DFT results

compound, symmetry, system, theory, calculated band-gap energy [eV], experiment
SnBi4Te7, P-3m1, "+3.6% biaxial strain in the (0001) plane, other dimensions held", GLLB-SC, 0.68, -
α-B, R-3m, -0.75% uniaxial strain along [1-100], HSE06@PBE, 2.01, unstrained B (phase not stated): band gap 1.55 eV (298 K)
Al5InN6, "P-3m1, no. 164", +1.8% shear strain between [1-100] and [0001], r²SCANh, 4.50, -
CaMgGe, "F-43m, no. 216", -, DFT-PBEsol, 0.66, -